DFT results

1. Zr4C3O (space group Cmmm), neutral missing carbon atom (VC) (site 2 of 2), 32-atom supercell, elemental reference states: r2SCAN defect formation enthalpy ΔHf 1.65 eV
2. MnWNb14 (space group P4/mmm), neutral manganese on the niobium site (MnNb) (site 4 of 5), 32-atom supercell, elemental reference states: HSE06 (remark: doubtful: it includes the strain energy of another functional's geometry) defect formation enthalpy ΔHf 1.88 eV